Simulation summary

compound; system; functional; remark; formation energy of the initial state from the neutral site and gas-phase H₂O [eV]; final-state energy, EFS, with the bare neutral site and H₂O in the gas phase as the energy zero [eV]
an O vacancy near the interface of HfO2/SiO2 on Si(110); 0.5 Å into the amorphous SiO2 from interface 1, the upper (110) face of Si against SiO2, total charge 0, reaction: Si-Si + H2O → Si-OH + H-Si; r2SCAN+rVV10; "one path at one site in one model; not checked against measurements"; -0.40; -1.06
a regular Hf-O bond near the interface of orthorhombic Hf0.5Zr0.5O2(100) on amorphous Al2O3; 0.0 Å into the amorphous Al2O3 from interface 1, total charge 0, reaction: among the atoms of Hf-O + H2O, a step that breaks Al-O, Al-O, Al-O and O-H and forms Zr-O, Hf-O, Al-O, Al-O, Al-O and O-H; r²SCAN; "one path at one site in one model; not checked against measurements"; -0.25; -0.17